Simulation summary

With RPBE//rev-vdW-DF2, we obtain for *IrCl(CO)$_{3}$ + *AlH$_{2}$ → *Ir(CO)$_{3}$ + *AlH$_{2}$Cl on the mixed Al/Ir-terminated IrAl(110) surface (remark: this method puts whole depositions too far uphill; a bond is so stretched that an adsorbate may be little more than its pieces) a ΔE$_{r}$ (each adsorbed species calculated separately) of -1.83 eV.
With PBEsol with a finer k-mesh on r²SCAN+rVV10 geometries, we obtain for (0001)-oriented wurtzite-type AlN between Mo-terminated MoN(0001) electrodes at zero bias (8 cation planes thick, NiAs-type MoN strained to fit the film, abrupt single-domain model) (remark: the same calculation in r2SCAN+rVV10 missed its lab check; includes any change in the interface's bonding) a Φ$_{n}$(P away from electrode) − Φ$_{n}$(P toward electrode) of -0.62 eV.